Computed values

| formula | symmetry | case | method | remark | defect formation energy with E_F halfway between the VBM and CBM [eV] |
|---|---|---|---|---|---|
| CaSrNF | R3m | fluorine monovacancy (V_F), in the growth environment that most promotes this defect | r2SCAN with HSE06 band edges | - | 0.30 |
| NbCuO3 | C2/m | niobium-on-copper antisite defect (Nb_Cu), Wyckoff position 4g (0, 0.15, 0), chemical potential limit giving the lowest defect formation energy | r2SCAN with HSE06 band edges | further charges may be stable | 4.08 |
| BaSi6ON8 | Imm2 | lanthanum-on-barium substitution (La_Ba), in the growth environment that most promotes this defect | r2SCAN with HSE06 band edges | further charges may be stable | 0.83 |
| SrSc2Se4O12 | P-1 | magnesium-on-scandium substitution (Mg_Sc), 1b (0 0 0.5), allowed μ_i giving the lowest defect E_form | r2SCAN with HSE06 band edges | further charges may be stable | -0.43 |
| SnCdF6 | R-3 | lithium-on-cadmium substitution (Li_Cd), in the growth environment that most promotes this defect | r2SCAN with HSE06 band edges | further charges may be stable | 0.52 |
| normal spinel magnesium orthotitanate | Fd-3m | aluminum-on-titanium substitution (Al_Ti), in the growth environment that most promotes this defect | r2SCAN with HSE06 band edges | further charges may be stable | 0.47 |
| LiNbO3-type MgTiO3 | R3c | Co on Mg's site, in the growth that favours it most | r2SCAN with HSE06 band edges | further charges may be stable | 0.17 |
| Hf3Ba2O8 | C2/m | niobium-on-hafnium substitution (Nb_Hf), Wyck. 4h, x/a = 0, y/b = 0.26, z/c = 0.5, allowed chemical potentials that minimize the defect's E_f | r2SCAN with HSE06 band edges | - | -0.83 |
| Ba3V2O8 | R-3m | La on Ba's site, site 6c at 0 0 0.21, in the growth that favours it most | r2SCAN with HSE06 band edges | further charges may be stable | -0.57 |
| lithium hexafluorotantalate (LiTaF6) | R-3 | hafnium-on-tantalum substitution (Hf_Ta), in the growth environment that most promotes this defect | r2SCAN with HSE06 band edges | further charges may be stable | 0.47 |
| Bi2SrO6 | P-31m | tungsten-on-bismuth substitution (W_Bi), at the chemical potentials of the host's decomposition phases | r2SCAN with HSE06 band edges | - | 0.35 |
| magnesium orthosilicate (Mg2SiO4) | P-3m1 | phosphorus-on-silicon substitution (P_Si), in the growth environment that most promotes this defect | r2SCAN with HSE06 band edges | - | -0.08 |
| TiZrBa2O6 | Fm-3m | aluminum-on-titanium substitution (Al_Ti), in the growth environment that most promotes this defect | r2SCAN with HSE06 band edges | - | 0.32 |
| GaZn2PN4 | I-4 | manganese-on-zinc substitution (Mn_Zn), 2a site (0, 0, 0), in equilibrium with the host's decomposition products | r2SCAN with HSE06 band edges | - | 0.48 |
| ZnCdTe2 | P3m1 | gadolinium-on-cadmium substitution (Gd_Cd), in the growth environment that most promotes this defect | r2SCAN+rVV10 with HSE06 band edges | - | 1.27 |
| SbOF3 | P-1 | Si on Sb's site, site 2i at 0.03 0.03 0.21, in equilibrium with the phases into which the crystal would decompose | r2SCAN+rVV10 with HSE06 band edges | further charges may be stable | 1.74 |
| zincblende GeSi | - | gadolinium-on-silicon substitution (Gd_Si), in the growth environment that most promotes this defect | r2SCAN with HSE06 band edges | - | 3.83 |
| VMgBiO5 | P2_1/c | silicon-on-vanadium substitution (Si_V), in the growth environment that most promotes this defect | r2SCAN with HSE06 band edges | further charges may be stable | 0.49 |
| Al5C3N | P6_3mc | nitrogen-on-carbon antisite defect (N_C), lattice site 2a (0 0 0.1), growth environment most favourable for its incorporation | r2SCAN with HSE06 band edges | further charges may be stable | -0.32 |
| TaInSr2O6 | C2/m | magnesium-on-indium substitution (Mg_In), in the growth environment that most promotes this defect | r2SCAN with HSE06 band edges | - | -0.55 |
| LiVO5Te | P2_12_12_1 | tellurium-on-vanadium antisite defect (Te_V), in the growth environment that most promotes this defect | r2SCAN with HSE06 band edges | - | 0.99 |
| BaCaGa4O8 | Imm2 | La on Ba's site, in the growth that favours it most | r2SCAN with HSE06 band edges | further charges may be stable | -0.27 |
| Ba4TiN4 | P-1 | interstitial Ba, in equilibrium with the phases into which the crystal would decompose | r2SCAN with HSE06 band edges | further charges may be stable | 2.52 |
| Y3CuO6 | P-1 | Cu on Y's site, site 2i at 0.39 0.47 0.73, in equilibrium with the phases into which the crystal would decompose | r2SCAN with HSE06 band edges | further charges may be stable | 0.70 |